Simulation summary

GaPtNi4Mn4 (R-3m) / PBE / anisotropy field in PBE: -2.9 T / magnetic hardness κ in PBE: 0.00 / bound on the energy product in PBE: 0 kJ/m³ / magnetisation μ0M in PBE: 1.57 T